| Formula | Case | Theory | Remark | Electronic adsorption energy ΔE_ads, exothermic negative [eV] |
|---|---|---|---|---|
| adsorbed GaF3 on alpha-cristobalite SiO2(101), 4.9 single SiOH/nm² | coverage 0.61 × 10¹⁴ cm⁻², molecular state | HSE06-D3//r2SCAN+rVV10 | the same calculation in r2SCAN+rVV10 missed its lab check | -1.65 |
| H2/a-HfO2 with 6.7 surface OH groups per nm² | coverage 0.84 × 10¹⁴ cm⁻², molecular state | ωB97M-V//r2SCAN+rVV10 | not checked against measurements; one small patch, and a learned potential made the glass | -0.15 |